Q: What does ωB97X-D3(BJ) give for gaseous isoprene (name: 2-methyl-1,3-butadiene)?
A: The Hirshfeld charge on each CH2 group is -0.01 e, the sum of Hirshfeld atomic charges in the CH group is 0.00 e, the partial charge (Hirshfeld) of the C not bound to any H is -0.02 e and the sum of Hirshfeld atomic charges in the CH3 group is 0.04 e.

Q: What does ωB97X-D3(BJ) give for gaseous (CH2SiH2)3 (name: 1,3,5-trisilacyclohexane)?
A: The Hirshfeld charge on each CH2 group is -0.17 e and the Hirshfeld charge on each SiH2 group is 0.17 e.